ωB97M-V//r2SCAN+rVV10 with a CCSD(T) cluster correction run on OH-terminated α-cristobalite SiO2(101), 4.9 single SiOH/nm², reaction O-ZnMe* + H → O-Zn* + CH4 (ligand's removal by a hydrogen atom; following O-H* + ZnMe2 → O-ZnMe* + CH4; the grafted Zn is bonded to one O of the surface), 1.63 nm² supercell (remark: not checked against measurements) finished: E_ads of the unreacted molecule (negative = bound) = 0.00 eV, net reaction energy including product desorption, from separated reactants to separated products = -1.36 eV, reaction energy from separated reactants to adsorbed products, before desorption = -1.53 eV, desorption energy of the gaseous product = 0.18 eV
LDA on r2SCAN+rVV10 geometries run on (001)-oriented polar orthorhombic Hf0.5Zr0.5O2 (space group Pca2_1) between short-circuited titanium-terminated TiN(111) electrodes, 8 cation planes thick, ordered alloy, rock-salt TiN strained to fit the film, abrupt single-domain model, polarization counted from cubic fluorite, with 1/2 O removed and 1/2 N added for each outermost cation at its top interface, polarized away from the top interface (remark: not checked against measurements; the film became distorted at an interface; the reference film became distorted at an interface) finished: change in electron barrier height at the top interface relative to the stoichiometric interface = 0.18 eV